First-principles data

Sr$_2$Pd$_2$Au$_{15}$ [R-3m, No. 166]
functional: r2SCAN
nearest neighbours (Au–Au): 2.75 Å
nearest neighbours (Pd–Pd): 2.75 Å
nearest neighbours (Sr–Pd): 3.30 Å

RhIrPt$_2$ [Pmm2, No. 25]
functional: r2SCAN
nearest neighbours (Rh–Pt): 2.67 Å
nearest neighbours (Ir–Pt): 2.69 Å